{"compound": "amorphous ternary oxide containing indium and gallium in a mole ratio of 1 to 2", "system": "O atom (bonded to 1 In and 2 Ga; 2.97 Å from the defect) at an O vacancy holding one H (charge -1; as H on metal; the missing O was bonded to 2 In and 1 Ga; nearest metals In at 1.6 Å, Ga at 1.8 Å, In at 2.5 Å, Ga at 3.1 Å and Ga at 3.3 Å)", "method": "LAK on r²SCAN geometries", "remark": "such values missed their lab check; a learned potential made the glass; metals trap two of the electrons, and in HSE06 such forms are almost never as stable as charge +1", "¹⁷O QCC (C_Q) [MHz]": 5.03}
{"compound": "the second intermediate in the aqueous cleavage of the Mo-O bond of MoO2(OH)-OMoO2OH (a cluster model of MoO3) by HF2⁻", "system": "1 further explicit water, etchant at 1 mol/L, a path on which the metal first binds the new group; at this point: with the bond whole and a new group other than water on the metal", "method": "ωB97M-V/SMD//B3LYP-D4", "WBI of the Mo–O bond to the leaving group": 0.56, "IAO charge on the central Mo atom [e]": 1.95, "partial charge on the leaving oxygen from intrinsic atomic orbital analysis [e]": -0.80}